Computed values

Q: What does ωB97X-D3(BJ) give for gaseous Te(vinyl)⁻ (singlet, anion of: vinyltellurium)?
A: The vibrational zero-point energy is 1.116 eV, the minimum harmonic frequency ω_min is 297 cm-1 and the highest vibrational frequency in the harmonic approximation is 3194 cm-1.

Q: What does HSE give for wurtzite Al0.83Sc0.17N with Ga on 33.3% of the cation sites (stress-free, one quasi-random Al24Ga16Sc8N48 cell, single domain) (remark: not checked against measurements)?
A: The C11 is 340 GPa, the C12 is 141 GPa, the C13 is 120 GPa, the C33 is 305 GPa and the C44 is 100 GPa.

Q: What does DD-PBE0 give for the N2 interstitial in amorphous In-Ga oxide with a cation ratio of In:Ga = 1:1 (at a site beside a void where it rests at charge 0 as an N2 molecule, with N bonded to In at 2.60 Å, and N bonded to Ga at 2.28 Å, Fermi level at the conduction band minimum, against N2 gas) (remark: a learned potential made the glass; not checked against measurements; without dispersion; one site in one model)?
A: The energy of formation for charge state 0 is 0.83 eV.

Task: estimate the RPBE on r2SCAN geometries result for Cr_Ir at the (110) APB in Ir-Al compound IrAl in #221 (with a shift of 1/2[1-11], after sliding sideways from the ideal structure) (remark: not checked against measurements).
Answer: ΔE_seg (site adjacent to the fault plane, nearest position, negative = segregation favored) -0.178 eV